Simulation summary

crystal; space group; theory; remark; conduction-band effective mass [m_e]
F6LiPtRb; P312; DFT-r2SCAN; doubtful; 7.59